Simulation summary

Li₂MgSiO₄ (lithium magnesium orthosilicate) (space group Pmn2₁) | DFT (r2SCAN) | energy of formation -2.8 eV/atom
ZnBeTe2 (space group P-4m2) | r2SCAN+rVV10 | energy of formation -0.5 eV/atom
BaHgCdBi₂ (space group Pnma) | DFT (r2SCAN) | volume 34 Å³/atom
AuHg₃As₂Cl (space group R3̄m) | r2SCAN+rVV10 | theoretical band gap 0.7 eV
FeO (iron(II) oxide) (space group P2₁/c) | r2SCAN+U | density 4.73 g/cm³; vs experiment: FeO (wüstite, Fm-3m): density 5.7 g/cm³
Lu₃Pt₂ (space group R3̄) | DFT (r2SCAN) | energy of formation -1.2 eV/atom
Tl₂TeI₂Br₄ (space group I4/m) | HSEsol | theoretical least direct gap 2.67 eV | theoretical band gap with spin-orbit coupling 2.17 eV | density 5.93 g/cm³ | energy above competing phases 8 meV/atom
Tl₂MgO₂ (space group R3̄m) | r2SCAN+rVV10 | theoretical band gap 1.1 eV
AgAu₅I₆ (space group C2/m) | HSE06+D3 | net moment 0.0 μB/atom
SrCaCu (space group Cmcm) | DFT (r2SCAN) | density 3.12 g/cm³ | cohesive energy 2.65 eV/atom | states at Fermi level 0.75 per eV per atom
Li₇Pd₆Pb₅ (space group P6̄2m) | DFT (r2SCAN) | theoretical band gap 0.0 eV
NaTi₂Cd₂C (space group P6₃/mmc) | DFT (r2SCAN) | shear modulus 34 GPa | Young's modulus 86 GPa
Co₃Ni (space group Pnma) | DFT (r2SCAN) | energy of formation 0.0 eV/atom
Al₃VO₆ (space group R3̄) | DFT (PBE) | shear modulus 132 GPa | Young's modulus 331 GPa
BaAgSb (space group P6₃/mmc) | hybrid DFT (HSE06) | theoretical least direct gap 1.01 eV | density 6.37 g/cm³
CaCoIn2 (space group Cmcm) | DFT (r2SCAN) | density 6.15 g/cm³ | energy above competing phases 215 meV/atom | cohesive energy 3.13 eV/atom | states at Fermi level 0.50 per eV per atom
AgCuSiS₃ (space group Cc) | r2SCANh | density 4.27 g/cm³ | energy above competing phases 11 meV/atom
Nb₆Mn₆Ge (space group R3̄m) | DFT (PBE) | volume 15 Å³/atom
NpCoGa₇ (space group P4mm) | DFT (r2SCAN) | net moment 0.0 μB/atom
CaTiSiO₅ (calcium titanium silicate) (space group C2/c) | DFT (r2SCAN) | density 3.54 g/cm³ | energy above competing phases -28 meV/atom | cohesive energy 6.51 eV/atom; vs experiment: density 3.53 g/cm³ (titanite, calculated from X-ray cell)
chalcopyrite zinc germanium arsenide (space group I4̄2d) | r2SCAN with spin-orbit coupling | split-off energy of the valence edge in r2SCAN 0.300 eV | spin splitting at the valence edge in r2SCAN 1 meV | Rashba coefficient of the valence edge in r2SCAN 0.17 eV Å | share of the valence edge's spins on one axis in r2SCAN 50 % | overall share of the valence edge's spins on one axis in r2SCAN 50 %
AgZr₂Se₄ (space group P3̄m1) | r2SCAN+D4 | energy of formation -1.2 eV/atom
SrLaCoFeO₆ (space group F4̄3m) | r2SCAN+U | energy of formation -2.4 eV/atom
NiI₂ (nickel iodide) (space group P3̄m1) | r2SCAN+rVV10 | volume 29 Å³/atom
La₂OCl₄ (space group P2₁/m) | r2SCAN+rVV10 | net moment 0.0 μB/atom
LaAsO₃ (space group P2₁/m) | DFT (PBE) | energy of formation -2.4 eV/atom
ThHfBr8 (space group I-4m2) | hybrid DFT (HSE06) | theoretical band gap 3.5 eV
TlPaS3 (space group Fd-3m) | r2SCAN+rVV10 | net moment 0.0 μB/atom
Ra₂LaPaO₆ (space group Fm3̄m) | hybrid DFT (HSE06) | theoretical band gap 4.9 eV
Na₂CrMnAs₂ (space group Pccm) | DFT (r2SCAN) | density 4.18 g/cm³ | energy above competing phases 18 meV/atom | cohesive energy 2.98 eV/atom | states at Fermi level 0.47 per eV per atom
tetragonal silver gallium sulfide | r2SCAN+rVV10 | density 4.73 g/cm³ | energy above competing phases -73 meV/atom; vs experiment: density 4.72 g/cm³ (chalcopyrite, X-ray)
LuCuMo₂O₈ (space group P1̄) | DFT (r2SCAN) | net moment 0.0 μB/atom